At the DFT-PBE level, V₂SiB₂ in Pmmn (nonmagnetic calculation) shows a volume of 9.7 Å³ per atom.